{"formula": "Zr6GeBi2", "sg": "P-62m", "case": "(10-10) surface, 13.2 Å film", "xc": "r2SCAN meta-GGA", "N(E) within ~0.2 eV of EF [states/eV per atom]": 0.796}
{"formula": "Mg4La2PtAg", "sg": "Amm2", "xc": "HSE06 hybrid DFT", "N(E) within ~0.2 eV of EF [states/eV per atom]": 0.431}
{"formula": "NbW", "sg": "Cmmm", "case": "(0 1 0)-oriented surface, 4.5 Å film", "xc": "r²SCAN+rVV10", "N(E) within ~0.2 eV of EF [states/eV per atom]": 1.157}
{"formula": "CaIn2Ir4Ge4", "sg": "I-42m", "case": "(1 0 0)-oriented surface, 10.3 Å film", "xc": "r²SCAN+D3(BJ)", "N(E) within ~0.2 eV of EF [states/eV per atom]": 0.426}
{"formula": "Pt2SnBi", "sg": "P-6m2", "case": "(11-20)-oriented surface, 10.6 Å film", "xc": "r²SCAN-L", "remark": "doubtful", "N(E) within ~0.2 eV of EF [states/eV per atom]": 0.456}
{"formula": "MnRhTe", "case": "(110)-oriented film, about 11 Å thick (on the ordered crystal's own axes), with Fe for the outermost Mn", "xc": "HSE06 hybrid DFT", "N(E) within ~0.2 eV of EF [states/eV per atom]": 0.233, "spin polarization around the Fermi energy [%]": 89.07, "maximum local spin moment [Bohr magnetons]": 4.349}
{"formula": "Ti3Ir", "sg": "Fm-3m", "case": "(1 1 0)-oriented surface, 6.6 Å film", "xc": "r²SCAN+SOC", "N(E) within ~0.2 eV of EF [states/eV per atom]": 1.421}
{"formula": "IrRh3", "sg": "Pmmm", "case": "(110) surface, 8.8 Å film", "xc": "HSEsol+SOC", "remark": "doubtful", "N(E) within ~0.2 eV of EF [states/eV per atom]": 0.919}
{"formula": "AgTlO2", "sg": "R-3m", "xc": "DFT-LDA", "N(E) within ~0.2 eV of EF [states/eV per atom]": 0.252, "mean Fermi velocity ⟨vF⟩ [10⁵ m/s]": 2.439}
{"formula": "PdAg4Sn", "sg": "C2/m", "case": "(0 1 0)-oriented surface, 6.4 Å film", "xc": "optB88-vdW", "N(E) within ~0.2 eV of EF [states/eV per atom]": 0.354}
{"formula": "ZrRuNiIn", "sg": "F-43m", "case": "(1 1 0)-oriented surface, 9.0 Å film", "xc": "BEEF-vdW", "N(E) within ~0.2 eV of EF [states/eV per atom]": 0.630}
{"formula": "Ti8Nb", "sg": "I4/mmm", "case": "(1 1 0)-oriented surface, 6.1 Å film", "xc": "HSE06 hybrid DFT", "N(E) within ~0.2 eV of EF [states/eV per atom]": 1.375}
{"formula": "HgTl", "sg": "Pm-3m", "case": "(1 1 0)-oriented surface, 5.3 Å film", "xc": "HSE06 hybrid DFT", "N(E) within ~0.2 eV of EF [states/eV per atom]": 0.520}
{"formula": "In2AuCoSb2", "sg": "R-3m", "case": "(11-20) surface, 8.9 Å film", "xc": "r2SCAN meta-GGA", "N(E) within ~0.2 eV of EF [states/eV per atom]": 0.520}
{"formula": "Y2InSn2", "sg": "P4/mbm", "case": "(100) surface, 3.9 Å film", "xc": "HISS", "remark": "doubtful", "N(E) within ~0.2 eV of EF [states/eV per atom]": 0.678}
{"formula": "Hf4SiP", "sg": "P4/mcc", "case": "(1 0 1)-oriented surface, 4.0 Å film", "xc": "r2SCAN meta-GGA", "N(E) within ~0.2 eV of EF [states/eV per atom]": 0.678}
{"formula": "MgPt8", "sg": "I4/mmm", "case": "(1 1 0)-oriented surface, 17.6 Å film", "xc": "rev-vdW-DF2", "N(E) within ~0.2 eV of EF [states/eV per atom]": 1.077}
{"formula": "TaSn2", "sg": "P6222", "xc": "OFR2", "N(E) within ~0.2 eV of EF [states/eV per atom]": 0.496}
{"formula": "Mg8In3", "sg": "C2/m", "case": "(1 1 0)-oriented surface, 8.1 Å film", "xc": "DFT-LDA", "N(E) within ~0.2 eV of EF [states/eV per atom]": 0.440}
{"formula": "Pr2O2Te", "sg": "I4/mmm", "case": "(1 0 0)-oriented surface, 4.0 Å film", "xc": "DFT (PBEsol)", "N(E) within ~0.2 eV of EF [states/eV per atom]": 2.646, "spin polarization around the Fermi energy [%]": 100, "maximum local spin moment [Bohr magnetons]": 1.843}
{"formula": "Y2C", "sg": "P-3m1", "xc": "HSE06 hybrid DFT", "N(E) within ~0.2 eV of EF [states/eV per atom]": 0.666, "mean Fermi velocity ⟨vF⟩ [10⁵ m/s]": 2.631}
{"formula": "Pd2Au", "sg": "C2/c", "xc": "r2SCAN meta-GGA", "N(E) within ~0.2 eV of EF [states/eV per atom]": 1.658}
{"formula": "TaPt3Ni", "sg": "C2/c", "case": "(1 1 0)-oriented surface, 8.5 Å film", "xc": "SOGGA", "N(E) within ~0.2 eV of EF [states/eV per atom]": 0.940}
{"formula": "CrRh2", "sg": "P63/mmc", "case": "(10-10)-oriented surface, 6.9 Å film", "xc": "r2SCAN meta-GGA", "remark": "doubtful", "N(E) within ~0.2 eV of EF [states/eV per atom]": 1.070, "spin polarization around the Fermi energy [%]": 8.70, "maximum local spin moment [Bohr magnetons]": 3.141}